Q: What does r2SCAN + spin-orbit coupling give for AuNa2KO2 (Pnnm)?
A: The r²SCAN bandgap including SOC is 2.46 eV.

Q: What does r2SCAN + spin-orbit coupling give for Ga4CdAs4S (R3m)?
A: The r²SCAN bandgap including SOC is 0.77 eV.

Q: What does r2SCAN + spin-orbit coupling give for AcZnPa2N5 (I4/mcm)?
A: The r²SCAN bandgap including SOC is 0.84 eV.

Q: What does r2SCAN + spin-orbit coupling give for TaPb2TlO6 (C2/m)?
A: The r²SCAN bandgap including SOC is 1.70 eV.

Q: What does r2SCAN + spin-orbit coupling give for C5H7N3O3 (P2_1/c)?
A: The r²SCAN bandgap including SOC is 3.73 eV.

Q: What does r2SCAN + spin-orbit coupling give for C26H46Si2 (P-1)?
A: The r²SCAN bandgap including SOC is 5.34 eV.

Task: estimate the r2SCAN + spin-orbit coupling result for C4H4N6O4 (P2_1/c).
Answer: r²SCAN bandgap including SOC 1.89 eV

Task: estimate the r2SCAN + spin-orbit coupling result for Tl3AsSe4 (Pnma).
Answer: r²SCAN bandgap including SOC 0.88 eV

Task: estimate the r2SCAN + spin-orbit coupling result for Sr3TeO4I2 (Amm2).
Answer: r²SCAN bandgap including SOC 3.58 eV

Q: What does r2SCAN + spin-orbit coupling give for Mg2KCs2Br7 (I4/mmm)?
A: The r²SCAN bandgap including SOC is 4.02 eV.

Q: What does r2SCAN + spin-orbit coupling give for Zn2Ni3O8 (P63mc)?
A: The r²SCAN bandgap including SOC is 0.50 eV.

Q: What does r2SCAN + spin-orbit coupling give for Be2MgN2 (P-3m1)?
A: The r²SCAN bandgap including SOC is 4.77 eV.

Q: What does r2SCAN + spin-orbit coupling give for Sr3Cs4F10 (I4/mmm)?
A: The r²SCAN bandgap including SOC is 6.73 eV.

Q: What does r2SCAN + spin-orbit coupling give for C7H3Br2N (C2/m)?
A: The r²SCAN bandgap including SOC is 3.37 eV.

Q: What does r2SCAN + spin-orbit coupling give for C10H12Br2O4 (P21/c)?
A: The r²SCAN bandgap including SOC is 2.78 eV.

Q: What does r2SCAN + spin-orbit coupling give for VTl3Se4 (I-43m)?
A: The r²SCAN bandgap including SOC is 1.74 eV.

Task: estimate the r2SCAN + spin-orbit coupling result for C14H20O4 (P-1).
Answer: r²SCAN bandgap including SOC 4.64 eV

Task: estimate the r2SCAN + spin-orbit coupling result for ZnCs2Ge2O6 (C222_1).
Answer: r²SCAN bandgap including SOC 3.74 eV

Q: What does r2SCAN + spin-orbit coupling give for InCa3N3 (P6_3/m)?
A: The r²SCAN bandgap including SOC is 0.90 eV.

Q: What does r2SCAN + spin-orbit coupling give for SrKPSe4 (P2_1/m)?
A: The r²SCAN bandgap including SOC is 1.91 eV.

Task: estimate the r2SCAN + spin-orbit coupling result for ScTlI4 (C2/m).
Answer: r²SCAN bandgap including SOC 1.20 eV

Task: estimate the r2SCAN + spin-orbit coupling result for TaRbTeO6 (Imma).
Answer: r²SCAN bandgap including SOC 3.10 eV

Task: estimate the r2SCAN + spin-orbit coupling result for VRhO4 (Pnc2).
Answer: r²SCAN bandgap including SOC 0.24 eV

Task: estimate the r2SCAN + spin-orbit coupling result for CdBaP4O12 (P2_1/c).
Answer: r²SCAN bandgap including SOC 5.41 eV

Q: What does r2SCAN + spin-orbit coupling give for Zn2MgSrF8 (Cmmm)?
A: The r²SCAN bandgap including SOC is 5.52 eV.

Q: What does r2SCAN + spin-orbit coupling give for ordered Sr3As1.5P0.5 (P2_1/c)?
A: The r²SCAN bandgap including SOC is 1.22 eV.

Q: What does r2SCAN + spin-orbit coupling give for MoSc6O12 (R-3)?
A: The r²SCAN bandgap including SOC is 2.80 eV.

Q: What does r2SCAN + spin-orbit coupling give for NbK3Te4 (I-43m)?
A: The r²SCAN bandgap including SOC is 1.04 eV.

Task: estimate the r2SCAN + spin-orbit coupling result for ordered GaSe0.75S0.25 (P6_3mc).
Answer: r²SCAN bandgap including SOC 1.55 eV

Q: What does r2SCAN + spin-orbit coupling give for FeMg2SrH8 (P-3m1)?
A: The r²SCAN bandgap including SOC is 2.25 eV.

Q: What does r2SCAN + spin-orbit coupling give for Hg2Cs2GeBr4 (I4/mmm)?
A: The r²SCAN bandgap including SOC is 0.06 eV.

Q: What does r2SCAN + spin-orbit coupling give for RbGaSn2F8 (P-1)?
A: The r²SCAN bandgap including SOC is 3.69 eV.